Q: What does r2SCAN shifted to the HSE06 gap give for RbNaPuO3 in P21/m?
A: The refractive index extrapolated to infinite wavelength is 1.83, the clamped-ion dielectric permittivity ε(∞) is 3.35, the n at 589 nm is 1.88, the birefringence Δn at long wavelengths is 0.177, the optical anisotropy Δn (589 nm) is 0.211 and the Abbe number is 22.

Q: What does r2SCAN shifted to the HSE06 gap give for Ce1 H6 Na1 Os1 in F4̄3m?
A: The refractive index extrapolated to infinite wavelength is 2.10, the clamped-ion dielectric permittivity ε(∞) is 4.41, the n at 589 nm is 2.16, the Abbe number is 25, the threshold energy for direct absorption of 1 per micrometer is 3.40 eV and the calculated onset–gap separation (E_onset − E_gap) is 0.13 eV.